Computed values

Formula & Space group & Method & Remark & top zone-centre optical mode [cm^-1] \\
\hline
PbCaS₂ & R3̄m, no. 166 & PET-OMat-S (machine-learned potential) & without LO-TO splitting & 240 \\